Computed values

Sb substitution for Si at the (112)[1-10] symmetric tilt GB in C11b-type WSi2, substituting on the most compressed Si site, one solute atom per 0.82 nm² by r2SCAN (remark: not checked against measurements) -> E_seg relative to a substitutional site in bulk WSi2 (negative if bound) 0.27 eV